## K2BaTa2O7 (space group I4/mmm, tetragonal)
GGA-PBEsol results
single-crystal elastic constant C13: 46.72 GPa
single-crystal elastic constant C33: 136.9 GPa
single-crystal elastic constant C44: 33.44 GPa
νH: 0.264
vL (polycrystal): 5.348 km/s
polycrystalline transverse sound velocity: 3.028 km/s

## In2AlGaSe4 (space group P1)
HSE results
theoretical band-gap energy: 0.7 eV

## PbSrSbBr (space group R3m, rhombohedral)
rev-vdW-DF2 results
remark: without LO-TO splitting
top zone-centre optical mode: 136 cm⁻¹

## CuPTe3 (space group P42/mnm)
r²SCAN results
mean density of states in a window of roughly ±0.4 eV centred on EF: 0.482 states/eV per atom